1. triclinic Cd4SiGe3P4As4 (space group P1, No. 1): vdW-DF3-opt2 (remark: doubtful: it includes the strain energy of another functional's geometry) mixing enthalpy with respect to Cc CdSiPAs and Cc CdGePAs 0.834 meV/atom